DFT results

At the r2SCAN level, InAu2AsSe4 (No. 82) shows a ΔE_f of -0.1 eV atom⁻¹. At the PBEsol+D3 level, C12H14N4O6Cd (No. 2) (remark: doubtful: it includes the strain energy of another functional's geometry) shows a ΔE_f of -0.5 eV atom⁻¹. At the PET-OMAD-S (machine-learned potential) level, Zr2Sc3N4 (No. 166) shows a ΔE_f of -1.9 eV atom⁻¹. At the PBEsol level, Ga5Sb3Se3 (No. 25) shows a ΔE_f of -0.3 eV atom⁻¹.